We ran transition-state theory with Eckart tunneling on ωB97M-V//ωB97X-D3(BJ) on the gas-phase oxidative addition of HCl to CuCl to form CuHCl2 (remark: this method missed its lab check on rates; needs a change of spin, so may be far slower; may be far slower at low pressure; a path in another spin may be far faster) and found that its log10 of the reaction probability per collision (100 °C, triplet path, high-pressure limit) is -37.5, its log10 of the reaction probability per collision (200 °C, triplet path, high-pressure limit) is -30.0, its log10 of the reaction probability per collision (300 °C, triplet path, high-pressure limit) is -25.1 and its log10 of the reaction probability per collision (400 °C, triplet path, high-pressure limit) is -21.6.

We ran PBEsol ΔSCF on HSE06+D3(BJ) geometries on an Al atom (bonded to 6 O at 1.83 to 1.99 Å; 2.6 Å into the amorphous Al2O3 from the interface) in a stack of SnO(001) with an amorphous Al2O3 overlayer (remark: atoms' shifts narrowly missed their lab check; one small model of the interface; the frozen core made Al's shifts 12% off in test molecules) and found that its core-level Al 2p binding-energy shift (relative to the mean line inside the amorphous Al2O3) is -0.45 eV, its initial-state part of the Al 2p shift (relative to the mean line inside the amorphous Al2O3) is -0.27 eV and its final-state (screening) part of the Al 2p shift (relative to the mean line inside the amorphous Al2O3) is -0.18 eV.

When Sn(NMe2)4 adsorbed on Si0.5Ge0.5(100)-(2×1), with one H on each dimer atom (coverage 0.82 per nm², intact) is calculated with HSE06-D3//r2SCAN+rVV10 (remark: not checked against measurements; one random arrangement of the alloy; at best metastable, as a reacted form is lower in r2SCAN+rVV10), the adsorption energy (negative if bound) is -0.84 eV.

We ran r2SCAN+rVV10 on one H2O molecule on free-standing graphene with a divacancy (dissociated and chemisorbed) (remark: bonds of the sheet break open; one such state, which may not be the lowest) and found that its distance of its centre of mass from the sheet's mid-plane is 0.00 Å, its lateral distance of its centre of mass from the defect's centre is 0.62 Å, its Bader charge of the molecule's atoms together is -1.08 e, its shortest distance from the molecule's O to the sheet's C is 1.38 Å, its shortest distance from the molecule's H to the sheet's C is 1.07 Å and its longest O-H distance between the molecule's formerly bonded atoms is 2.050 Å.

When RuO3(OH) adsorbed on the Ru (10-11) facet is calculated with RPBE//rev-vdW-DF2 (remark: the same calculation in rev-vdW-DF2 missed its lab check; a bond is so stretched that an adsorbate may be little more than its pieces), the formation energy (against Ru(s), H2O(g) and H2(g)) is 1.26 eV.

When Cu on Zn's site next to interstitial H in wurtzite ZnO (space group P63mc) (charge 0, Cs symmetry, atom: the defect's H, with 1 O and 1 Cu as neighbours) is calculated with r2SCAN meta-GGA, the bond angle O-H-Cu is 157 degrees, the distance H···O (to the nearest acceptor that the O-H faces) is 2.45 Å, the distance O···O (to the nearest acceptor that the O-H faces) is 3.28 Å and the angle O-H···O (to the nearest acceptor that the O-H faces) is 141 degrees.

We ran r2SCAN-D4//ωB97X-D3(BJ) on the O-loss channel forming ReO2Cl⁻ in DEA to gaseous ReO3Cl (remark: not checked against measurements) and found that its thermochemical threshold energy at 0 K is 4.02 eV.

We ran ωB97X-D3(BJ) on gaseous CuCl(OH)⁻ (singlet, anion of: chloro(hydroxo)copper) and found that its Hirshfeld charge on the Cu atom is 0.10 e, its Hirshfeld charge on the Cl atom is -0.57 e and its Hirshfeld charge on the hydroxo ligand is -0.53 e.

When the reaction [C2H3O2]* + HfCl4 → Cl* + [C2H3O2]HfCl3* at a full inhibitor layer of acetic acid (bound by AcOH + OH* → C2H3O2* + H2O; 6.7 per nm²), less one molecule per cell, on amorphous HfO2 with 6.7 OH per nm² (1.19 nm² cell) is calculated with rev-vdW-DF2//r2SCAN+rVV10 (remark: not checked against measurements; an unconfirmed saddle; one patch of a glass that a learned potential made), the transition-state energy (relative to the separated reactants) is -0.06 eV and the activation barrier (from the adsorbed state) is 1.33 eV.

We ran PBE0-D3(BJ)//ωB97X-D3(BJ) on an intermediate of the gas-phase reaction Ru(cyclo[CHCHCHCHN])(EtCp) + Si(NH2)4 → Ru(EtCp)(NH2) + Si(NH2)3(cyclo[NCHCHCHCH]) (singlet, whose only reacting bonds are the old Si-N and the new Ru-N; second reactant: a molecular model of an amino group; surface modeled: silicon nitride) (remark: not checked against measurements) and found that its enthalpy at 298 K relative to the separated reactants is 68.9 kJ/mol.

We ran optB88-vdW//rev-vdW-DF2 on Ir(cyclo[C(CH2)CHCHCHCH])(cod) adsorbed on Ir(111) (cod: 1,5-cyclooctadiene) (remark: the same calculation in rev-vdW-DF2 missed its lab check) and found that its formation energy (against Ir(s), CH4(g) and H2(g)) is 11.21 eV.

We ran r2SCAN ΔSCF on a Zn atom (neighbours O at 1.92, 1.99 and 2.14 Å; H at 1.66 Å; nearest metal Ga at 2.94 Å; 1.66 Å from the defect) at an O vacancy holding two H (charge 0; as two H on metals; the missing O was bonded to 3 In and 1 Zn; nearest metals Zn at 1.9 Å, In at 2.2 Å, In at 2.2 Å, In at 2.3 Å and Ga at 3.1 Å) in amorphous InGaZnO4 quenched at 3 K/ps (remark: not checked against measurements; a learned potential made the glass) and found that its core-level Zn 2p binding-energy shift (relative to its element's mean in the defect-free film) is 0.19 eV.

When gaseous n-C3F7I⁻ (doublet, anion of: heptafluoro-1-iodopropane) is calculated with ωB97X-D3(BJ), the zero-point energy is 0.998 eV.

We ran rev-vdW-DF2 on Ru single atom on pristine 1H-phase NbS2 monolayer, free-standing (remark: not checked against measurements) and found that its barrier to pass through the sheet from where it lands is 1.88 eV and its barrier to pass through the sheet from its deepest site is 2.83 eV.

We ran HSE06 (partly with r2SCAN force constants) + T-matrix and Boltzmann transport on As substituting for P in zinc-blende BP (uncharged defects, concentration 1×10^20 cm^-3) (remark: the same calculation in r2SCAN missed its lab check) and found that its mean phonon-defect scattering rate (1.5 THz) is 0.074 ns⁻¹, its mean phonon-defect scattering rate (2 THz) is 0.26 ns⁻¹, its mean phonon-defect scattering rate (3 THz) is 1.8 ns⁻¹, its mean phonon-defect scattering rate (4 THz) is 9.5 ns⁻¹, its mean phonon-defect scattering rate (6 THz) is 200 ns⁻¹ and its mean phonon-defect scattering rate (8 THz) is 86 ns⁻¹.

We ran r2SCAN meta-GGA on Ti-doped monoclinic HfO2 (P21/c) with 6.25% of cation sites substituted (epitaxially strained to the (111) plane of the polar phase at +1% biaxial strain, in its own lowest-energy orientation, single Hf30Ti2O64 SQS) (remark: not checked against measurements; the monoclinic phase is strongly distorted) and found that its shortest edge of the pseudocubic cell is 5.051 Å, its middle edge of the pseudocubic cell is 5.169 Å and its longest edge of the pseudocubic cell is 5.429 Å.

We ran HSE06 hybrid DFT on V_O near the a-SiO2/a-InGaZnO4 interface (1.6 Å from interface 1 on the amorphous SiO2 side) (remark: one site in one model; one charge is only metastable; a nearby site is lower; a lower state of another sort isn't counted; this method missed its lab check) and found that its transition level above valence band of amorphous InGaZnO4 (+2/+1) is 5.02 eV.

We ran B2GP-PLYP-D3(BJ)//ωB97X-D3(BJ) on gaseous TiMe3⁻ (triplet, anion of: trimethyltitanium) (remark: the singlet is spin-contaminated, so the true gap may differ much; a ground state's spin is unsure) and found that its electronic energy of the singlet relative to the triplet is 0.19 eV.

We ran r2SCAN with a full core hole on an O atom (neighbours Ga at 1.81 Å (which has 4 O), In at 2.11 Å (6 O), In at 2.16 Å (6 O)) in amorphous In-Ga oxide (In:Ga = 1:1) (defect-free, quenched sample 2, rearranged to a lower form, 1 eV broadening, energy scale calibrated to ZnO's measured peak) (remark: not checked against measurements; a learned potential made the glass) and found that its peak cross-section of the O K-edge absorption (1st of 2 peaks) is 1.06 Mb and its peak cross-section of the O K-edge absorption (2nd of 2 peaks) is 0.79 Mb.

We ran B2GP-PLYP-D3(BJ)//ωB97X-D3(BJ) on the gas-phase DEA reaction FeF2(CO)4 + e⁻ → FeF(CO)4 + F⁻ (remark: not checked against measurements; the double hybrid and the other functionals disagree; a ground state's spin is unsure) and found that its thermochemical threshold energy at 0 K is -0.88 eV.

When an inhibitor layer of bis(dimethylamino)dimethylsilane (bound by SiMe2(NMe2)2 + H* → SiC4H12N* + C2H7N) on hydroxylated monoclinic ZrO2 (-111) surface with a bridging OH density of 4.5 nm⁻² (1.33 nm² of surface per supercell) is calculated with rev-vdW-DF2//r2SCAN+rVV10 (remark: r2SCAN+rVV10 missed its lab check on layers' densities and losses), the reaction energy per added molecule (from 0 to 0.8 per nm²) is -1.39 eV, the reaction energy per added molecule (from 0.8 to 1.5 per nm²) is -1.53 eV, the reaction energy per added molecule (from 1.5 to 2.3 per nm²) is -1.31 eV and the reaction energy per added molecule (from 2.3 to 3 per nm²) is 0.68 eV.

When one W atom filling a single Cu vacancy 3.5 Å beneath the Al-terminated (001) facet of CuAl2 (θ) is calculated with r2SCAN+rVV10 on rescaled rev-vdW-DF2 geometries (remark: the same calculation in rev-vdW-DF2 missed its lab check on pure metals), the substitution energy (W taken from solid W, Cu returned to solid Cu) is 2.20 eV.

When a Ge dangling bond (backed by three Ge) with added H near the interface of nitrided GeO2 on Ge(001) (Ge side of interface 1, d = 0.9 Å) is calculated with r2SCAN meta-GGA (remark: one site in one model; shallow levels aren't counted; a lower structure may be missing), the stable charge across the gap of Ge is 0.00 e.

We ran transition-state theory on ωB97M-V//r2SCAN+rVV10 on the reaction O-[C3H9Si]* + InMe3 → O-InMe2* + [C3H9Si]Me (InMe3 = trimethylindium) at a full inhibitor layer of (dimethylamino)trimethylsilane (bound by SiMe3(NMe2) + H* → SiC3H9* + C2H7N; 2.8 per nm²) on a-SiO2 (4.1 OH/nm²) (supercell area 1.45 nm², p_gas = 10 Pa) (remark: not checked against measurements; one patch of a glass that a learned potential made; the slab has a lower form; with estimated vibrations) and found that its log10 of the net rate per site in s⁻¹, ignoring competing reactions (150 °C) is -21.6, its log10 of the net rate per site in s⁻¹, ignoring competing reactions (250 °C) is -18.0 and its log10 of the net rate per site in s⁻¹, ignoring competing reactions (350 °C) is -15.5.

When the gas-phase reaction TaHI4 → TaI3 + HI is calculated with transition-state theory on ωB97M(2)//ωB97M-V (remark: not checked against measurements; the saddle lies below the separated products; the products need a change of spin), the log10 of the high-pressure rate constant in s⁻¹ (200 °C) is -12.6, the log10 of the high-pressure rate constant in s⁻¹ (300 °C) is -8.0 and the log10 of the high-pressure rate constant in s⁻¹ (400 °C) is -4.7.

When the F adatom defect in free-standing monolayer h-BN is calculated with r2SCAN+rVV10 (remark: the conduction band edge is a weakly bound state; such values missed their lab check), the transition level below conduction band (0/-1) is 4.12 eV.

We ran CCSD(T)//ωB97X-D3(BJ) on gaseous SrF2 (name: strontium difluoride) (remark: not checked against measurements) and found that its vertical ionization energy is 11.71 eV, its adiabatic ionization energy is 10.68 eV, its vertical electron affinity is 0.67 eV, its adiabatic electron affinity is 0.75 eV and its anion vertical detachment energy is 0.88 eV.

When an isolated pair of neutral Mn and Zn atoms (lowest electronic state found, relative to the separate atoms) is calculated with scalar-relativistic LDA (remark: not checked against measurements), the interaction energy (0.25 Å apart) is 8013.6 eV, the interaction energy (0.3 Å apart) is 5185.1 eV, the interaction energy (0.35 Å apart) is 3546.1 eV, the interaction energy (0.4 Å apart) is 2485.8 eV, the interaction energy (0.45 Å apart) is 1708.1 eV and the interaction energy (0.5 Å apart) is 1197.3 eV.

We ran r2SCAN meta-GGA on the asymmetric 27.8° grain boundary (2 -8 7)/(-10 4 1) (Σ13) in L12 Ni3Si (remark: may depend on the cell's size) and found that its radius of the largest interstitial hole, to the nearest nucleus is 1.91 Å.

When interstitial H near the interface of Si3N4 on the polar faces of Al0.25Ga0.75N (5.0 Å into the amorphous Si3N4 from interface 1, the metal face, (0001), of Al0.25Ga0.75N against Si3N4, bonded to 1 N at charge +1, bonded to 1 Si at charge -1) is calculated with HISS (remark: one site in one model; a metastable level in HSE06; the same calculation in HSE06 missed its lab check), the transition level above valence band of Al0.25Ga0.75N (0/-1) is 1.93 eV.

We ran r2SCAN meta-GGA on a freestanding 1.07-nm-thick (001)-oriented thin film of TiSi2 (space group Fddd, #70) (a shortest and c longest, 5 atomic planes, 5.1 ordered N adatoms per nm² on the top side, I ∥ [1-10] at 300 K) (remark: not checked against measurements; for the clean film: magnetic here, unlike the bulk, perhaps spuriously; for the clean film: functionals differ widely on its moments) and found that its ratio to the clean film's ballistic conductance (along the same crystal direction) is 0.978.

When indium-doped wurtzite AlN (8.33% of cation sites) ((0001) growth plane, +3% biaxial strain, disorder represented by a single quasi-random Al44In4N48 supercell) is calculated with r2SCAN+rVV10, the volume per cation site is 22.36 Å³, the c/a ratio is 1.529, the mean internal parameter u is 0.3899 and the mean in-plane stress (positive if tensile) is 12.2 GPa.